Computed values

NbCuIn$_{2}$ [#123] | LDA | density of states within about 0.2 eV of the Fermi energy: 0.265 states/eV per atom | average Fermi velocity: 5.961 10⁵ m/s
MgIr$_{2}$Sn$_{2}$ [#164], -1.5% equibiaxial strain in (11-20) | LDA (VWN) | density of states within about 0.2 eV of the Fermi energy: 0.417 states/eV per atom
Mo$_{2}$Si [#139] | TPSS | calculated bandgap: 0.0 eV
wurtzite CdO [#186] | HSE06 | calculated minimum vertical band gap: 1.105 eV [measured: CdO (Fm-3m): smallest direct gap = 2.29 eV (polycrystal, optical, degenerate n-type, annealed at 1000 C, Burstein shifted, photocurrent spectroscopy)]
In2GaAl2Sb5 [R3m], at 1 GPa | PBEsol | average volume per atom: 31 Å3/atom
Mg$_{2}$SnZn$_{2}$O$_{5}$ [#160] | r2SCAN | mass density: 4.899 g/cm^3 | nearest-neighbor distance averaged over all atoms: 1.999 Å | unit-cell edge length a: 3.237 Å | unit cell dimension c: 42.37 Å | ⟨d⟩ from the Sn site to its 4 NNs: 2.301 Å
FeCd$_{2}$Ag [#123] | HSE12s (remark: doubtful) | average volume per atom: 19 Å3/atom
Na$_{2}$CaMgAs$_{2}$ [#115] | PBEsol | conduction-band effective mass: 0.14 m_0
HfNbNi [#46] | PBEsol+DMFT | maximum long-time d-shell magnetic moment in the paramagnetic phase: 0.158 μ_B | maximum equal-time d-shell moment: 1.768 μ_B | quasiparticle mass enhancement: 1.117
Al$_{3}$N$_{2}$P [#156], [0001]–[11-20] shear strain: +4.5% | optB88-vdW | density of states within about 0.4 eV of the Fermi energy: 0.047 states/eV per atom
Cs$_{2}$MgPbSe$_{3}$S [#8] | DD-RSH-CAM | calculated bandgap: 2.8 eV
Fe$_{2}$Cu$_{3}$ [#139] | PBEsol | density of states within about 0.2 eV of the Fermi energy: 0.786 states/eV per atom | spin polarisation in the vicinity of the Fermi level: -51.04 % | Hill shear modulus: 65.63 GPa | VRH Young's modulus: 174.5 GPa | elastic tensor component C$_{11}$: 283.8 GPa | elastic tensor component C$_{12}$: 64.52 GPa
Y3Rh2Ag [P4/mmm], -0.75% biaxial strain in the (001) plane | PBEsol | E$_{strained}$ − E$_{unstrained}$: 0.986 meV per atom | half-trace of the in-plane stress tensor (compression negative): -1.113 GPa
Pd$_{7}$PtIn$_{4}$ [#2] | r2SCAN | average volume per atom: 17 Å3/atom
PtSiGe [#31] | LDA | density of states within about 0.4 eV of the Fermi energy: 0.353 states/eV per atom | enthalpy of mixing ΔH$_{mix}$ from the Pnnm end members PtGe$_{2}$ and PtSi$_{2}$: -2.968 meV per atom
CaZrBi2 [R-3m] | HSE06 | average volume per atom: 30 Å3/atom